Simulation summary

The reaction O-ZnMe* + H2O → O-Zn(OH)* + CH4 (co-reactant's ligand exchange; following O-H* + ZnMe2 → O-ZnMe* + CH4; the grafted Zn is bonded to one O and one OH of the surface) on hydroxylated rutile SnO2(110), with 4.7 terminal OH and 4.7 bridging OH per nm² (1.29 nm² cell) was studied in RPBE//r2SCAN+rVV10 (remark: not checked against measurements; sensitive to the slab's thickness), where its adsorption energy before reaction (negative if bound) equals -0.25 eV and its reaction energy at the most stable site found, from separated reactants to separated products equals -0.26 eV.
Within LAK on r2SCAN geometries, an O atom (bonded to 1 In and 3 Zn; 3.77 Å from the defect) at an O vacancy holding one H (charge -1; as H on metal; the missing O was bonded to 2 In and 2 Zn; nearest metals Zn at 1.9 Å, In at 1.9 Å, Zn at 2.4 Å, In at 2.6 Å and Zn at 3.0 Å) in amorphous In-Zn oxide (In:Zn = 1:2) (remark: such values missed their lab check; a learned potential made the glass; it may ionize in a larger cell; metals trap two of the electrons, and in HSE06 such forms are almost never as stable as charge +1) is found to have a ¹⁷O quadrupole coupling constant (C_Q) of -2.30 MHz.